Compound	Space group	System	Method	Remark	Result
SrAg$_{6}$F$_{8}$	R-3, rhombohedral	uniaxial strain ε = -3% along [1-100]	r2SCAN meta-GGA	-	lowest optical phonon at the zone centre (negative if imaginary) 28.74 cm⁻¹
In$_{4}$P$_{3}$Sb	Amm2, orthorhombic	under biaxial strain of -0.75% in the (100) plane	GFN1-xTB (tight binding)	-	lowest optical phonon at the zone centre (negative if imaginary) -33.09 cm⁻¹
Ga3AlNSb3	Cm	-	vdW-DF-cx	-	density of states within about 0.2 eV of the Fermi level 0.177 states/eV per atom
Zr$_{4}$W$_{4}$Al$_{3}$Ga	Amm2, orthorhombic	in the unit cell of Zr$_{4}$Nb$_{4}$Al$_{3}$Ga	PET-OMAD-S (machine-learned potential)	without LO-TO splitting	top optical phonon 340 cm-1